Computed values

PET-OMAD-S (machine-learned potential) run on cubic Au1 Ba1 Ga1 (001) surface in P213, 10.4 Å slab finished: E_surf = 0.66 J/m²